crystal  space group  theory  formation energy from the elements [eV atom⁻¹]
Sc2InBN4  Pm  PBEsol  -0.9